Calculated properties

| Crystal | Symmetry | System | Functional | Remark | Principal ¹⁷O hyperfine value (smallest in size) [MHz] | Principal ¹⁷O hyperfine value (middle in size) [MHz] | Principal ¹⁷O hyperfine value (largest in size) [MHz] | Core-polarization part of the isotropic ¹⁷O hyperfine coupling [MHz] |
|---|---|---|---|---|---|---|---|---|
| alpha-Al2O3 | R-3c, rhombohedral | magnesium at the aluminum position paired with carbon at the aluminum position, charge +3, spin 3/2, about C1 symmetry, nucleus: O with 3 Al at 1.88 to 2.02 Å, with the most spin | HSE | the ground state is unsure | 19.9 | 21.9 | -97.8 | 34.2 |